Simulation summary

DFT (r2SCAN) run on orthorhombic Mo3GaSi5 [Pnma], (101) slab finished: work function Φ = 4.39 eV